Within PET-OMat-S (machine-learned potential), Ga3Al2As4Sb (Imm2) is found to have a Debye temperature ΘD from the average sound velocity of 317.5 K. Within r2SCANh, gallium nitride (GaN) (P4₂/mnm) (remark: doubtful: it includes the strain energy of another functional's geometry) is found to have a total energy per atom referenced to the wurtzite (B4) structure of 56.93 meV/atom.